First-principles data

Within r2SCAN+rVV10, WIr2Cu (I4/mmm) is found to have a formation energy per atom of -0.18 eV atom⁻¹.
stannite Cu2CoGeSe4 was studied in DFT (r2SCAN), where its volume per atom equals 21.3 Å³ per atom.
Within PET-OMat-S (machine-learned potential), AlB2N3 (I-4m2) (-0.5% biaxial strain in the (001) plane) is found to have a mean κ_lat (T = 300 K) of 170.7 W m⁻¹ K⁻¹, a κ_lat ⊥ c at 300 K of 198.3 W m⁻¹ K⁻¹ and an average lattice thermal conductivity of the isotopically pure crystal at 300 K of 182.3 W m⁻¹ K⁻¹.
Within DFT (PBEsol), GaAl2P2As (I-4m2, tetragonal) is found to have a lowest Γ-point phonon frequency excluding acoustic modes (imaginary reported as negative) of 91.57 cm-1, a mean high-frequency relative permittivity of 9.565 and an isotropically averaged refractive index n(λ → ∞) of 3.093.